MgO (Fm-3m): theory against experiment

### Poisson's ratio
| source | value | notes |
|---|---|---|
| MS2 | 0.184 | calculated |
| BEEF-vdW | 0.185 | calculated |
| PET-MAD-S 1.6 (machine-learned potential) | 0.171 | calculated |
| WC | 0.166 | calculated |
| PBEsol | 0.186 | calculated |
| r²SCAN | 0.182 | calculated |
| LDA+U | 0.192 | calculated |
| SevenNet-l3i5 (machine-learned potential) | 0.203 | calculated |
| revPBE+D3(BJ) | 0.161 | calculated |
| HSE06 | 0.186 | calculated |
| LDA | 0.187 | calculated |
| PBE | 0.188 | calculated |
| rSCAN | 0.181 | calculated |
| PBE0 | 0.186 | calculated |
| expt. | 0.182 | periclase, 298 K, isotropic average from single crystal, ultrasonic interferometry |
| expt. | 0.18 | rock salt, 293 K |
| expt. | 0.173 | treated as isotropic solid |
| expt. | 0.184 | rock salt, 293 K, Hill average of single-crystal constants, resonance |

### Shear modulus
| source | value | notes |
|---|---|---|
| SCAN | 139 GPa | calculated |
| PBE0 | 133 GPa | calculated |
| r²SCAN | 135.6 GPa | calculated |
| optB88-vdW | 126 GPa | calculated |
| HSE06 | 133 GPa | calculated |
| PBEsol | 126.7 GPa | calculated |
| LDA | 136.6 GPa | calculated |
| optPBE-vdW | 124.5 GPa | calculated |
| rigid-ion Morse (force field) | 101 GPa | calculated |
| MS2 | 134 GPa | calculated |
| PW91 | 119.2 GPa | calculated |
| vdW-DF-cx | 125 GPa | calculated |
| PBE | 119.9 GPa | calculated |
| PBE+D3(BJ) | 129.2 GPa | calculated |
| expt. | 131 GPa | - |
| expt. | 130.3 GPa | periclase, 298 K |

### Electron mobility at 300 K
| source | value | notes |
|---|---|---|
| PBEsol on HSE06 bands + spin-orbit coupling | 295.2 cm²/(V s) | calculated |
| expt. | 10 cm²/(V s) | - |

### Density
| source | value | notes |
|---|---|---|
| r2SCAN+U+rVV10 | 3.62 g/cm³ | calculated |
| r2SCAN0 | 3.68 g/cm³ | calculated |
| r²SCAN | 3.602 g/cm³ | calculated |
| r2SCAN+D3(BJ) | 3.679 g/cm³ | calculated |
| PBE+D3(BJ) | 3.594 g/cm³ | calculated |
| PBE0 | 3.61 g/cm³ | calculated |
| HSE06 | 3.61 g/cm³ | calculated |
| LDA | 3.713 g/cm³ | calculated |
| r2SCAN+rVV10 | 3.62 g/cm³ | calculated |
| PBEsol | 3.585 g/cm³ | calculated |
| PBE | 3.48 g/cm³ | calculated |
| rev-vdW-DF2 | 3.558 g/cm³ | calculated |
| r2SCANh | 3.63 g/cm³ | calculated |
| r2SCAN+U | 3.6 g/cm³ | calculated |
| expt. | 3.58 g/cm³ | magnesia |
| expt. | 3.6 g/cm³ | periclase, cubic |
| expt. | 3.581 g/cm³ | halite structure, calculated from X-ray cell |

### Static dielectric constant
| source | value | notes |
|---|---|---|
| PBE0 | 10 | calculated |
| RPBE | 12 | calculated |
| r²SCAN | 9.748 | calculated |
| revPBE | 11.8 | calculated |
| HSE06+D3 | 9.02 | calculated |
| r2SCAN+D3(BJ) | 9.333 | calculated |
| B3LYP | 10.7 | calculated |
| LDA | 9.663 | calculated |
| PBEsol | 9.996 | calculated |
| PBE | 10.89 | calculated |
| r2SCAN+D3(BJ)-ATM | 9.473 | calculated |
| HSE06 | 10 | calculated |
| revPBE+D3 | 9.65 | calculated |
| r2SCAN+D4 | 9.59 | calculated |
| expt. | 9.65 | cubic, 298 K |
| expt. | 10 | NaCl type, at 1 MHz |
| expt. | 9.8 | bulk |

### Longitudinal speed of sound
| source | value | notes |
|---|---|---|
| vdW-DF-cx | 9.51 km/s | calculated |
| PBEsol | 9.579 km/s | calculated |
| BEEF-vdW | 9.43 km/s | calculated |
| r2SCAN+D4 | 9.87 km/s | calculated |
| SCAN | 9.94 km/s | calculated |
| PBE | 9.432 km/s | calculated |
| r²SCAN | 9.895 km/s | calculated |
| PBE+SOC | 9.455 km/s | calculated |
| AM05 | 9.394 km/s | calculated |
| optPBE-vdW | 9.575 km/s | calculated |
| optB88-vdW | 9.58 km/s | calculated |
| MACE-MPA-0 (machine-learned potential) | 9.299 km/s | calculated |
| PET-OMat-S+D3(BJ) (machine-learned potential) | 9.554 km/s | calculated |
| PET-MAD-S 1.6 (machine-learned potential) | 9.784 km/s | calculated |
| expt. | 9.692 km/s | - |
| expt. | 9.71 km/s | 298 K |
| expt. | 9.696 km/s | rock salt, 293 K, Hill average of single-crystal constants, resonance |
| expt. | 9.57 km/s | - |